Boltzmann equation in r2SCAN+U predicts that CaCo5O10 (P-1, #2) has a wave-like tunneling fraction of the lattice thermal conductivity at 300 K from the Boltzmann transport equation with r2SCAN+U of 1.80 % and an average frequency-normalised phonon broadening at 300 K at the r2SCAN+U level of 0.6 %.

r²SCAN predicts that the (001) surface of MoTc2Si (P42/mmc) has a workfunction of 4.35 eV.

r2SCANh predicts that BaWON2 (Pna2_1, #33) has an atomic volume of 14.5 Å3/atom.

HSE06 predicts that KNa3InGa3BiSb15 (Pm, #6) has a calculated VBM–CBM gap of 0.66 eV.

HSE06 gives Se2O5 (P21/c) a calculated minimum direct band gap of 4.70 eV.

r²SCAN predicts that TlCuCd2As2Se6 (I-42m) has a theoretical density of 5.76 g/cm3, a formation energy ΔEcp relative to the most competing phases of 3 meV per atom and a cohesive energy per atom of 2.83 eV atom⁻¹.

Meep, on r2SCAN+rVV10 with the gap of HSE06 predicts that 2H-moly disulfide (P6_3/mmc, #194) has a polarization extinction ratio (PER) of the wire grid at 365 nm of 49.8 dB and a wire-grid polarizer transmittance at 365 nm of 60 %.

r2SCAN+rVV10 predicts that Zn2PN3 (Cmc21) has a magnetic moment of 0.00 μB per atom.

r2SCAN+U predicts that La2Gd2Cu2MnO10 (P2_1/c, #14) has a formation energy from the elements of -2.80 eV atom⁻¹.

r2SCAN+rVV10 predicts that the (0001) surface of Ag3Au3Ta2Te8 (R3m, #160) (remark: may be polar) has a γ_surf of 0.57 J m-2.

r²SCAN predicts that SrTi3N4 (R-3m) has a bulk modulus of 226 GPa.

linear response in LDA gives Li2Zr3N4 (R-3m) a maximum Stoner factor of 0.34.

r2SCAN+rVV10 gives ordered Hg0.375Zn0.625Se (P-4, #81) a modulus of elasticity in shear of 22 GPa and an elastic modulus of 59 GPa.

Boltzmann transport at a constant relaxation time (r2SCAN's bands fitted to HSE06's, with spin-orbit coupling) gives Ag2PdO3 (R32) (temperature: 900, bands: hse06, doping: 19) a Seebeck coefficient at 900 K and an electron concentration of 10¹⁹ cm⁻³ in the constant relaxation time approximation of -554 uV/K, a transport effective mass at an electron density of 10¹⁹ cm⁻³ and 900 K of 1.38 m_e, a Nv*K* for 10¹⁹ electrons/cm³ at T = 900 K of 2.4, a power factor S²σ at optimal electron doping at 900 K for a relaxation time of 10 fs of 49.0 μW/(cm K²), a peak thermoelectric power factor (PF) for electrons along the most favorable axis at 900 K with a constant relaxation time of 10 fs of 66.5 μW/(cm K²) and a ratio of the maximum n-type power factor along the best axis to the worst-axis power factor at the same carrier concentration and 900 K of 4.8.

r2SCAN+rVV10 predicts that Sr2PtAs2 (Cmc2_1, #36) has an atomic volume of 25.3 Å3/atom.

r²SCAN gives LiAl2Ti2NbO10 (Amm2, #38) a magnetic moment of 0.00 μB per atom.

r²SCAN gives YGaGe (Cmcm) a magnetic moment of 0.00 μB per atom.

r²SCAN gives ScSbO4 (P2/c, #13) (temperature: 300) a lattice thermal conductivity along the most conductive direction at 300 K (BTE, r2SCAN) of 18.05 W m⁻¹ K⁻¹, a κL (avg., isotopically pure, 300 K, r2SCAN-BTE) of 15.93 W m⁻¹ K⁻¹, a four-phonon scattering fraction for heat-carrying modes at 300 K from the Boltzmann transport equation with r2SCAN of 2.3 %, a phonon mean free path at which the normalized cumulative κL reaches 0.5 (BTE with r2SCAN, T = 300 K) of 58.7 nm, a lattice thermal conductivity κa at 300 K from r2SCAN BTE calculations of 14.99 W m⁻¹ K⁻¹ and a b-axis κl at T = 300 K obtained by solving the BTE with the r²SCAN functional of 14.58 W m⁻¹ K⁻¹.

r²SCAN predicts that ScTaBe7 (R-3m, #166) has an atomic volume of 10.8 Å3/atom.

r2SCAN+rVV10 predicts that the (010) surface of Cs3Au7 (Cmmm, #65) has a γ_surf of 0.59 J m-2.

G₀W₀@HSE06 with spin-orbit coupling gives RbPbNb3WO12 (R3m) (start: HSE06) a calculated VBM–CBM gap of 4.07 eV.

r2SCAN+rVV10 gives Sc2SeS2 (Immm, #71) an atomic volume of 22.5 Å3/atom.

r2SCAN+U gives LaVO2F (Pnma, #62) a modulus of elasticity in shear of 42 GPa and an elastic modulus of 112 GPa.

strained cells' levels (r2SCAN, without spin-orbit coupling) gives Cu3Au3Ta2Te8 (R3m, #160) (temperature: 600, bands: hse06, carriers: electrons, doping: 19) an electron deformation potential of 0.6 eV.

r2SCAN+rVV10 predicts that the (0001) surface of BTe (P6_3/mmc, #194) has an IP of 4.84 eV.

r2SCAN+rVV10 gives Ba2PdTiO5 (P4/mmm) an atomic volume of 14.0 Å3/atom.

r²SCAN predicts that BaZr2N3 (P-3m1, #164) has a width of the photon-energy interval showing hyperbolic behaviour of 0.00 eV, a C*ab of 22, a lightness L* of 43, an a* (redness/greenness) of -1, a b* component in CIE L*a*b* color space of -22 and a minimum plasma energy over polarizations of 2.61 eV.

r2SCAN+rVV10 predicts that La6Mg2P3S4 (R-3m) has a modulus of elasticity in shear of 47 GPa and an elastic modulus of 117 GPa.

r2SCAN+rVV10 predicts that the (0001) surface of KLiZn2As2 (P-3m1) has an IP of 3.79 eV.

r²SCAN predicts that RaSc2O4 (C2/c, #15) has a magnetic moment of 0.00 μB per atom.

Meep, on PBEsol gives Ta2MoCN2 (P3m1) (gap: HSE06, wavelength: 365, period: 100, width: 30, height: 150) a polarization extinction ratio (PER) of the wire grid at 365 nm of 57.8 dB and a wire-grid polarizer transmittance at 365 nm of 58 %.

a thermal average over PBEsol's bands (fitted to HSE06's, with spin-orbit coupling) predicts that zinc silicon nitride (ZnSiN2) (I-42d, #122) (carriers: holes) has a m*h,cond (HSE06 bands) of 1.303 m_e.